Task: estimate the AM05 result for calcium iridate (CaIrO$_3$) in No. 182.
Answer: N(E) within ~0.4 eV of E$_F$ 0.466 states/eV per atom

Task: estimate the rVV10 result for Pt$_{Pd}$ in VPd$_2$Ag in No. 123 (1 in every 16 substituted).
Answer: N(E) within ~0.4 eV of E$_F$ 0.878 states/eV per atom

Task: estimate the HSE03 result for Sn$_{In}$ in Sr$_2$MgIn$_2$ in No. 127 (1 in every 12 substituted).
Answer: N(E) within ~0.4 eV of E$_F$ 0.687 states/eV per atom

Task: estimate the r²SCAN result for Pt$_{Fe}$ in ScFe$_4$P$_2$ in No. 136 (1 in every 16 substituted).
Answer: N(E) within ~0.4 eV of E$_F$ 0.542 states/eV per atom, spin polarisation in the vicinity of the Fermi level -33.47 %, total magnetization of the cell 37.48 μ_B and largest on-site spin moment 2.753 μ_B

Task: estimate the GGA-PBEsol result for Si$_{In}$ in Hf$_4$In$_2$BN in No. 164 (1 in every 8 substituted).
Answer: N(E) within ~0.4 eV of E$_F$ 0.391 states/eV per atom

Q: What does MS-PBEl give for Ir$_{Co}$ in La$_3$CoSn in No. 221 (1 in every 8 substituted)?
A: The N(E) within ~0.4 eV of E$_F$ is 0.707 states/eV per atom.

Task: estimate the GGA-PBEsol result for a neutral Au vacancy (site 2 of 2) in TaAu4 in C2/m (30-atom cell).
Answer: N(E) within ~0.4 eV of E$_F$ 0.651 states/eV per atom

Q: What does r²SCAN give for Co substituting for Ni (6-fold site) in La7Ni16 in Fmm2 (1 in 32)?
A: The N(E) within ~0.4 eV of E$_F$ is 0.659 states/eV per atom.

Q: What does r²SCAN give for Fe$_5$O$_8$ in No. 12?
A: The N(E) within ~0.4 eV of E$_F$ is 0.261 states/eV per atom, the spin polarisation in the vicinity of the Fermi level is -77.44 % and the largest on-site spin moment is 4.045 μ_B.

Q: What does HSE give for neutral V$_{Ga}$ in Ca$_3$Pd$_2$Ga$_3$Ge in No. 157 (27-atom supercell)?
A: The N(E) within ~0.4 eV of E$_F$ is 0.323 states/eV per atom.

Task: estimate the GGA-PBEsol result for Sr4AlGaTe8 in Pm.
Answer: N(E) within ~0.4 eV of E$_F$ 0.081 states/eV per atom and mixing energy relative to Sr$_2$GaTe$_4$ and Sr$_2$AlTe$_4$ in the P21/m structure 0.273 meV/atom

Task: estimate the HSE result for Mn substituting for Ru in Ba3Ru2NiO9 in P-3m1 (1 in 4) (remark: not the ground state).
Answer: N(E) within ~0.4 eV of E$_F$ 0.122 states/eV per atom, spin polarisation in the vicinity of the Fermi level 97.20 %, total magnetization of the cell 15 μ_B and largest on-site spin moment 2.724 μ_B

Q: What does r²SCAN give for Te substituting for Ni in LaNiO3 in R-3c (12.5% Te)?
A: The N(E) within ~0.4 eV of E$_F$ is 0.095 states/eV per atom, the spin polarisation in the vicinity of the Fermi level is 97.90 %, the total magnetization of the cell is 10 μ_B and the largest on-site spin moment is 1.353 μ_B.

Q: What does rVV10 give for Sb$_{Te}$ (site 2 of 3) in VPt$_3$Se$_5$Te$_3$ in No. 156 (1 in every 9 substituted)?
A: The N(E) within ~0.4 eV of E$_F$ is 0.450 states/eV per atom, the spin polarisation in the vicinity of the Fermi level is 43.70 %, the total magnetization of the cell is 4.632 μ_B and the largest on-site spin moment is 1.696 μ_B.

Q: What does GGA-PBEsol give for neutral V$_{Ca}$ in Ca$_2$Pt$_4$ZnSn$_3$ in No. 115 (30-atom supercell)?
A: The N(E) within ~0.4 eV of E$_F$ is 0.510 states/eV per atom.

Q: What does HSE give for Hg substituting for Ga in HfTi2Ga2 in P4/mbm (6.25% Hg) (remark: doubtful: the cells may differ in a second way, such as a distortion that only some of them made, so their differences needn't come from the stated change)?
A: The N(E) within ~0.4 eV of E$_F$ is 0.675 states/eV per atom.

Task: estimate the r²SCAN result for a neutral Nb vacancy in Ta3Nb2VC6 in C2/m (36-atom cell).
Answer: N(E) within ~0.4 eV of E$_F$ 0.330 states/eV per atom

Task: estimate the GGA-PBEsol result for Pb$_{In}$ (site 3 of 7) in In$_7$N$_3$P$_3$As in No. 8 (1 in every 14 substituted) (remark: doubtful: it relaxed to a cell whose proportions differ from the given one's by over 8%).
Answer: N(E) within ~0.4 eV of E$_F$ 0.138 states/eV per atom

Task: estimate the r²SCAN result for Ag$_{Si}$ in ThSi2-type yttrium disilicide in No. 141 (25% Ag substitution).
Answer: N(E) within ~0.4 eV of E$_F$ 0.327 states/eV per atom

Task: estimate the HSE result for Ba$_2$Rh in No. 164.
Answer: N(E) within ~0.4 eV of E$_F$ 0.544 states/eV per atom

Q: What does MS1 give for neutral Pt$_{Te}$ (site 3 of 4) in ordered PtS$_{0.25}$Se$_{0.75}$Te in No. 6 (24-atom supercell)?
A: The N(E) within ~0.4 eV of E$_F$ is 0.260 states/eV per atom.

Task: estimate the r²SCAN result for Ir$_{Pt}$ in SrPt$_2$Cd$_4$ in No. 136 (1 in every 8 substituted).
Answer: N(E) within ~0.4 eV of E$_F$ 0.360 states/eV per atom

Task: estimate the r²SCAN result for Be substituting for Mn (next to 8 Mn) in Mn3Si in Fm-3m (1 in 24) (remark: doubtful: the cells may be in different spin or electronic states, so their differences needn't come from the stated change).
Answer: N(E) within ~0.4 eV of E$_F$ 0.612 states/eV per atom, spin polarisation in the vicinity of the Fermi level -7.74 %, total magnetization of the cell 25.03 μ_B and largest on-site spin moment 2.637 μ_B

Q: What does r²SCAN give for Pt$_{Cu}$ (next to 5 In and 9 Ni) in Ni$_5$Cu$_3$In$_4$ in No. 156 (1 in every 9 substituted)?
A: The N(E) within ~0.4 eV of E$_F$ is 0.545 states/eV per atom.